First-principles data

crystal  symmetry  system  functional  result  lab value
CsK2Sb  Fm-3m  (331) surface  r²SCAN+rVV10  surface energy σ 0.35 J/m2  -
LuAuO2  R-3m, no. 166  temperature: 300, mass of: Au, mass: 63.5  Boltzmann equation in r²SCAN, with Au's mass set to 63.5  coherence fraction κC/(κP + κC) at 300 K from r2SCAN BTE calculations with one element's mass modified 1.19 %; four-phonon contribution to the total scattering rate of heat-carrying phonons at 300 K with one element's mass modified (BTE, r2SCAN) 24.5 %; mean free path above which phonons carry half of the heat at 300 K (Boltzmann transport equation, r²SCAN, altered mass for one element) 140.9 nm; lattice thermal conductivity along the a axis at 300 K from the Boltzmann transport equation in r2SCAN with the atomic mass of one element changed 10.43 W/mK; b-axis lattice thermal conductivity at 300 K (BTE, r2SCAN) with the atomic mass of one element changed 10.43 W/mK; phonon thermal conductivity in the c direction at 300 K from the BTE with r2SCAN force constants and one element assigned a different mass 10.94 W/mK  -
Li3Ti2O5  Immm, no. 71  -  r²SCAN+U  formation energy -2.84 eV/atom  -
Hf3Se2S  P-62m, no. 189  -  r²SCAN+rVV10  density ρ 10.91 g/cm3; signed distance to the hull of all other phases (positive above) 10 meV/atom; cohesive energy (E_coh) 6.27 eV/atom; density of states at the Fermi level 0.06 per eV per atom  -
Na2S3  Imm2, no. 44  -  r²SCAN+rVV10  net magnetic moment μ 0.00 Bohr magnetons per atom  -
BaIr4Si4  I4/m, no. 87  gap: HSE06  Meep, on r²SCAN  mask-induced best-focus difference between two pitches 5.6 nm; dense L/S contrast of the mask 97.4 %  -
NaTl2AgMo9Se11  P-1, no. 2  -  DFT-r2SCAN  lattice thermal conductivity κa at 300 K from r2SCAN BTE calculations 0.30 W/mK; κph(300 K) parallel to b from the Peierls–Boltzmann equation at the r²SCAN level 0.28 W/mK; c-axis phonon thermal conductivity κph at T = 300 K (Boltzmann transport equation, r²SCAN meta-GGA) 0.33 W/mK; mean free path above which phonons carry half of the heat at 300 K (Boltzmann transport, r²SCAN) 2.7 nm; mean κ_lat at 300 K with no phonon–isotope scattering (r2SCAN phonon BTE) 0.32 W/mK; r2SCAN BTE 4ph share of heat-carrying phonon scattering at T = 300 K 20.5 %  -
CsSbTeO6  Imma, no. 74  -  DFT-r2SCAN  shear elastic modulus 90 GPa; Young's modulus (Y) 220 GPa  -
Au2Cd3  Cmcm  (010) surface  DFT-r2SCAN  surface energy σ 0.55 J/m2  -
MgZnO2  P3m1, no. 156  -  G0W0@r²SCAN (with r²SCAN's spin-orbit coupling added)  calculated lowest direct G₀W₀ quasiparticle gap including SOC 4.03 eV; calculated offset of the smallest direct gap above the band gap in G0W0 with SOC 0.00 eV  -
tetragonal BaC2  I4/mmm, no. 139  -  rev-vdW-DF2  density ρ 3.95 g/cm3; signed distance to the hull of all other phases (positive above) 122 meV/atom  density = 3.895 g/cm³ (tetragonal, X-ray)
Mg2Zn3(Br3)2(OH)8  P-1  -  DFT-HSE06  calculated bandgap energy 2.36 eV  -